[LC-ωPBE-D3(BJ)/SMD//B3LYP-D4] hydrolytic Si–F bond cleavage by aqueous acid (H3O⁺) in the Si(SiH3)3–F cluster model of halogen-etched Si, 4 further explicit waters, etchant at 1 mol/L, an alternative to the lowest path found, direct path with no adduct (remark: this method missed its lab check; probably too high, as the hydronium must stay beside the bond): Gibbs free energy barrier at 25 °C (largest rise from the reactants or any preceding minimum) = 68.9 kJ mol⁻¹
[RPBE//r²SCAN+rVV10] a-Si2N2O slab carrying 1.7 NH2, 3.4 OH and 3.4 NH per nm² of surface, etch step (*O)SiF3 + H2O(g) → *OH + SiF3(OH)(g) (H2O breaking the last Si-O back bond; once the site has reacted with 2 HF; the site also has a dative bond to *NH2), at the Si that starts bonded to F at 1.64, F at 1.64, F at 1.67, N at 1.74 and O at 1.77 Å, whose 1.77 Å bond breaks, 1.18 nm² cell (remark: not checked against measurements; its edge-sharing tetrahedra may be unusually reactive; one patch of a glass that a learned potential made; one site of one small amorphous model; other bonds change too; the reference surface relaxed to a lower form; the surface is metastable, as it has a lower form): ΣE(isolated products) − ΣE(isolated reactants) = -0.86 eV, reaction energy before product desorption (relative to isolated reactants) = -0.90 eV, desorption energy of the gas-phase product = 0.05 eV
[r²SCAN ΔSCF on r²SCAN+rVV10 geometries] a-InGaZnO4 with OH coverage of 6.9 nm⁻², N atom (in C4H13HfN2O; bonded to 2 C and Hf, and to Ga of the surface) of the adsorbed product of the step O-Hf(NMe2)3* + H2O → O-Hf(NMe2)2(OH)* + HNMe2 (earlier: Hf(NMe2)4 binds at O-H and loses NMe2 as HNMe2), coverage 0.86 per nm² (remark: its lab check passed, but had no case like this; one small patch, and a learned potential made the glass; the surface is metastable, as it has a lower form; the product may have lower forms): EB(N 1s) (adsorbate-free surface E_vac = 0, calibrated to one experimental line) = 403.60 eV
[DFT (r2SCAN)] amorphous Ga-Zn oxide (Ga:Zn = 2:1), O atom (bonded to 2 Ga and 1 Zn; 2.57 Å from the defect) at an O vacancy holding two H (charge 0; as two H on metals; the missing O was bonded to 2 Ga and 1 Zn; nearest metals Ga at 1.7 Å, Zn at 1.8 Å, Ga at 2.1 Å, Ga at 3.0 Å and Ga at 3.3 Å) (remark: such values missed their lab check; a learned potential made the glass): C_Q(¹⁷O) = 5.46 MHz, η (EFG) = 0.78
[PBEsol on r²SCAN geometries] amorphous Al2O3 between W(110) electrodes with 6.2 more O per nm², F on O's site (1.8 Å into the amorphous Al2O3 from the electrode's outer plane; nearest its centre are F at 0.0 Å, Al at 1.8 Å and W at 2.1 Å) in a stack (remark: atoms' shifts narrowly missed their lab check; one small model of the interface; the stack has a lower, rebuilt form; includes a wider rearrangement of the stack; atoms move off their sites): defect-induced initial-state ΔEB(O 1s) for one atom at a distance of 3.3 Å from the defect center = -0.05 eV, defect-induced initial-state ΔEB(Al 2p) for one atom at a distance of 3.3 Å from the defect center = 0.26 eV, initial-state W 4f BE shift due to the defect for the atom with the lower of 2 distinct values 3.5 Å from its center = 0.09 eV, initial-state ΔBE(W 4f) due to the defect (single atom, higher ΔBE of 2 site types 3.5 Å from defect center) = 0.17 eV
[RPBE on r²SCAN geometries] substitutional K on the Ti site in amorphous TiN, mean over sites (remark: not checked against measurements; a learned potential made the glass): site-substitution energy against elemental bulk K and Ti = 4.08 eV
[DFT (r2SCAN)] additional O atom in a-W36Si14N50, mean over cells, most stable site half filled in equilibrium with ideal triplet O2 gas (remark: not checked against measurements; a learned potential made the glass): log₁₀(P_gas/1 bar) at T = 25 °C = -137.6, log₁₀(P_gas/1 bar) at T = 100 °C = -108.0, log₁₀(P_gas/1 bar) at T = 400 °C = -55.6
[PBEsol on r²SCAN+rVV10 geometries] short-circuited TiN(111)/HfO2(001)/TiN(111) capacitor with a polar Pca2_1 film and N-terminated electrodes, 8 cation planes thick, rock-salt TiN strained to fit the film, abrupt single-domain model, polarization counted from cubic fluorite (remark: the same calculation in r2SCAN+rVV10 missed its lab check; an electrode reconstructed; includes any change in the interface's bonding): switching-induced shift of the electron injection barrier (P away from minus toward the electrode) = -1.77 eV
[HSE06 on r²SCAN geometries] Zn-doped BAs (F-43m, 6.25% of B sites substituted, 2.3×10²¹ cm⁻³), periodic array of neutral dopants, at the undoped r2SCAN lattice, no spin-orbit coupling (remark: this method missed its lab check; the mass is rough, as the band is strongly mixed): hole optical mass = 0.385 m₀, bare plasma frequency ωp = 2.86 eV
[r²SCAN+rVV10] tetragonal (P42/nmc) Hf0.5Zr0.5O2 with N on 3.12% of the anion sites and compensating vacancies on 1.56% of the O sites, clamped to the polar phase's (111) plane at +2% biaxial strain, in its own lowest orientation, one quasi-random Hf16Zr16O61N2 cell (remark: the tetragonal cell is distorted, and is tetragonal only on average): mass density ρ = 8.147 g/cm^3, effective frequency of the polar phonons = 255 cm⁻¹
[ωB97X-D3(BJ)] gas-phase silylation Ni(dmap)2 + SiH2Cl2 → Ni(SiHCl2)(dmap) + Hdmap, Hdmap: 1-dimethylamino-2-propanol, dmap: 1-dimethylamino-2-propoxide: bond length r(Ni–O) (reactant 1, reacting bond) = 1.84 Å, Mayer bond order of the reacting Ni-O bond in the first reactant = 1.19, Hirshfeld charge of Ni in the first reactant = 0.17 e, H–Si interatomic distance for the bond undergoing reaction in the second reactant = 1.47 Å, Mayer's bond order for the reacting hydrogen-silicon bond in the second-listed reactant = 0.94
[r²SCAN on HSE06 geometries] rutile (TiO2), Ga(Ti)–Al(Ti) pair, charge -1, spin 1/2, about C1 symmetry, nucleus: O with 2 Ti at 1.89 to 1.99 Å and 1 Al at 1.94 Å, 2.69 Å from the atom with the most spin, mean of 2 alike (remark: this charge is never the stable one; in a test radical the isotropic part was over 25% off the all-electron value): isotropic ¹⁷O HFCC = -7.54 MHz, anisotropic part b of the ¹⁷O hyperfine interaction (A∥ = a_iso + 2b) = -6.14 MHz
[optB88-vdW//rev-vdW-DF2] Mo((CH3)3CN)2Cl2 adsorbed on Mo(110) precovered with 11.4 Si per nm², 1.75 nm² cell (remark: the same calculation in rev-vdW-DF2 missed its lab check on clean surfaces; the surface itself rearranges; an adsorbed state may be short-lived): adsorption energy E_ads (negative = bound) = -2.55 eV
[HISS] an N vacancy near the interface of Al2O3 on GaN(0001), 6.2 Å into the GaN from interface 2, the N face, (000-1), of GaN against Al2O3 (remark: one site in one model; a metastable level in HSE06; the same calculation in HSE06 missed its lab check): ε(+3/+2) − E_VBM, GaN = 0.81 eV, ε(+2/+1) − E_VBM, GaN = 0.76 eV
[LAK on r²SCAN geometries] amorphous InGaZnO_x (In/Ga/Zn molar ratio 1/1/2), O atom (bonded to 1 In and 2 Zn; 3.54 Å from the defect) at interstitial H (charge -1; as a hydroxyl; nearest metals Ga at 2.3 Å, Zn at 2.5 Å, Ga at 2.5 Å, Ga at 2.8 Å and Zn at 3.0 Å) (remark: such values missed their lab check; a learned potential made the glass; metals trap two of the electrons, and in HSE06 such forms are almost never as stable as charge +1; includes a lasting rearrangement of the glass): C_Q(¹⁷O) = 3.76 MHz
[HSE06 on r²SCAN geometries] amorphous InGaZnO_x (In/Ga/Zn molar ratio 3/2/1), In atom (neighbours O at 2.13, 2.15, 2.16, 2.17, 2.18 and 2.42 Å; nearest metal Ga at 2.86 Å; 5.12 Å from the defect) at an O vacancy with one H 3.4 Å away (charge 0; as H on metal; the missing O was bonded to 1 Ga and 3 Zn; the metals nearest to the vacant site are Zn at 1.7 Å, Ga at 1.8 Å, Zn at 2.0 Å, In at 3.2 Å and Ga at 3.5 Å) (remark: not checked against measurements; a learned potential made the glass; this method's Ga and In couplings were 30 to 70% too small in two measured radicals; the isotropic part lacks core polarization; this form is never the stable one in HSE06): a_iso(¹¹⁵In) = 42.2 MHz, ¹¹⁵In A-tensor principal value (smallest by absolute value) = 38.5 MHz, ¹¹⁵In hyperfine coupling tensor principal component (intermediate in magnitude) = 38.9 MHz, principal ¹¹⁵In hyperfine coupling constant of greatest magnitude = 49.3 MHz
[DFT (r2SCAN)] O vacancy diffusing along the (011) twin boundary of m-HfO2, charge +2 (remark: this method missed its lab check; no finite-size charge correction; the two grains differ in potential): migration energy along [100] = 1.77 eV, in-plane migration barrier perpendicular to [100] = 1.84 eV, minimum migration barrier over directions, relative to the bulk value = 0.96 eV
[ωB97M-V/C-PCM//B3LYP-D4] the aqueous cleavage of the Si-N bond of Si(NH2)(OH)2-NHSiH3 (a cluster model of silicon nitride) by water (helped by H3PO4), 3 further explicit waters, etchant at 1 mol/L, associative path (remark: this method missed its lab check; the change with temperature is unreliable; another of the molecules may react from a side branch more easily; ωB97M-V's Si-N barriers are far below those from measured etch rates): log10 of the per-bond transition state theory rate in s⁻¹ at 80 °C in 1 M etchant = 8.4
[DFT (r2SCAN)] In-Zn-O in the amorphous phase (In:Zn at. ratio 1:3), O atom (bonded to 3 In and 1 Zn; 3.58 Å from the defect) at an O vacancy holding two H (charge 0; as two H on metals; the missing O was bonded to 1 In and 3 Zn; nearest metals In at 2.0 Å, Zn at 2.1 Å, Zn at 2.1 Å, Zn at 2.3 Å and In at 3.3 Å) (remark: not checked against measurements; a learned potential made the glass; with the core hole its sign may differ): initial-state oxygen 1s core-electron binding energy minus its mean value in the film without defects = 0.04 eV, initial-state O 1s core-level binding energy shift relative to the same atom in the defect-free structure = 0.11 eV
[LAK on r²SCAN geometries] cubic SiC (3C, F-43m) with 3.12% of the carbon atoms replaced by manganese (1.5×10²¹ cm⁻³), periodic array of neutral dopants, at the undoped r2SCAN lattice, site symmetry m, no spin-orbit coupling (remark: not checked against measurements; another form is close in energy, and other methods may prefer it): CBM shift upon doping, with host-core alignment = 0.196 eV, retained spectral weight at the conduction band minimum (CBM) = 71 %, Mn character of the CBM = 21 %, energy of the minority-spin conduction band edge relative to the majority-spin edge = -0.017 eV
[PBEsol ΔSCF on r²SCAN+rVV10 geometries] bare GaAs(110), N atom (in H3N2; bonded to 2 H and N, and to Ga of the surface) of the adsorbed product of the step N2H4 → NHNH2* + H* (N2H4 dissociates at a bond to H), coverage 0.74 per nm² (remark: its lab check passed, but had no case like this; the product may have lower forms): EB(N 1s) (adsorbate-free surface E_vac = 0, calibrated to one experimental line) = 405.27 eV
[PBE0-D3(BJ)/SMD//B3LYP-D4] SiF3-C2H5 cluster (modelling a low-k film, as deposited or after a plasma) undergoing Si-C bond cleavage by F⁻ in water, 3 further explicit waters, etchant at 1 mol/L, associative path (remark: this method missed its lab check): relative Gibbs energy of the pre-reactive complex (25 °C, separated reactants as zero) = 37.7 kJ mol⁻¹, Gibbs energy of the first transition state relative to the separated reactants (Si-F forms and Si-O forms, 25 °C) = 98.3 kJ/mol, Gibbs free energy of the intermediate (adduct) relative to the separated reactants at 25 °C = 35.6 kJ mol⁻¹, Gibbs free energy of TS2 (Si–C bond cleavage with H transfer) relative to the separated reactants at 25 °C = 126.5 kJ mol⁻¹, Gibbs energy ΔG of the post-reactive complex relative to the reactants at infinite separation (25 °C) = -97.7 kJ mol⁻¹
[PBEsol ΔSCF on r²SCAN+rVV10 geometries] OH-terminated α-cristobalite SiO2(101) bearing 4.9 single Si–OH groups per square nanometer, C atom (in C6H18ClGaSbSi2; bonded to 3 H and Si; one of 6 alike) of the adsorbed product of the step O-GaCl2* + Sb(SiMe3)3 → O-GaCl(Sb(SiMe3)2)* + SiMe3Cl (earlier: GaCl3 monomer binds at O-H and loses Cl as HCl), coverage 0.61 per nm² (remark: not checked against measurements; the product may have lower forms; less sure, as electrons probably drifted into a level that the hole pulls down): core-level C 1s binding-energy shift (relative to C bonded to 3 H and Si in gaseous Sb(SiMe3)3) = 0.09 eV
[B3LYP-D4/C-PCM] third transition state in the aqueous cleavage of the Sn-O bond of Sn(CH3)(OH)2-OSn(OH)2CH3 (a cluster model of a tin-oxo resist) by two HF, 3 further explicit waters, etchant at 1 mol/L, its parts already together, a path on which the metal first binds the new group; at this point: Sn-O breaks: r(Sn–O_leaving) = 3.029 Å, imag. freq. (abs. value) = 92 cm⁻¹
[LAK on r²SCAN geometries] In-Ga-O in the amorphous phase (In:Ga at. ratio 1:1), O atom (bonded to 3 Ga at 1.88 to 1.94 Å), defect-free, quenched sample 5 (remark: such values missed their lab check; a learned potential made the glass): C_Q(¹⁷O) = 4.36 MHz
[DD-RSH-CAM] Al2SbAs (space group No. 115), point defect H(As), an ordered alloy (remark: a lower state may be missing; a further charge may be stable): most positive stable charge state = 2 e
[r²SCAN+rVV10] S/Rh(110) (single adatom) (remark: not checked against measurements; the slab's magnetism may be an artefact): Eb of the adatom relative to the free atom (negative = bound) = -5.746 eV
[HSE06-D3(BJ)//r²SCAN+rVV10] otherwise H-covered AlN(0001), reaction GaCl(g) + NH2* → NH(GaHCl)* (insertion in a surface bond) at a surface Al atom, H on three top atoms in four, a neighbouring Al bears H, 1.00 nm² cell (remark: not checked against measurements; a lower path may exist; other bonds change too; the surface rearranged as it relaxed): reverse reaction barrier = 2.12 eV
[DFT (r2SCAN)] Re (space group P63/mmc), free-standing 0.67 nm thick (0001) film, 3 atomic layers: relaxed interlayer spacing d_1,2 (layers numbered from the top) = 2.157 Å, relaxed interlayer spacing d_2,3 (layers numbered from the top) = 2.157 Å
[LAK on r²SCAN geometries] Ga-Zn-O in the amorphous phase (Ga:Zn at. ratio 5:1), O atom (bonded to 2 Ga and 2 Zn; 2.44 Å from the defect) at an O vacancy holding two H (charge 0; as two H on metals; the missing O was bonded to 3 Ga; nearest metals Ga at 1.8 Å, Ga at 2.1 Å, Ga at 2.2 Å, Ga at 3.1 Å and Zn at 3.4 Å) (remark: such values missed their lab check; a learned potential made the glass): C_Q(¹⁷O) = 4.01 MHz
[PBEsol on r²SCAN geometries] MoSi2 (space group No. 139), Be(i) migration (remark: not checked against measurements; may not be converged with the cell's size): solution energy at the highest saddle point, relative to bulk Be = 5.00 eV
[DFT (r2SCAN)] VC (space group No. 225), bound B–vacancy pair, with the vacancy on the V site,, B next to 4 C, host C displaced off the lattice sites, including the vacancy's formation, B taken from α-rhombohedral B, removed V referred to the pure element (remark: not checked against measurements; run without spin, though r2SCAN would give the crystal moments): solution energy E_sol excluding zero-point energy = 3.67 eV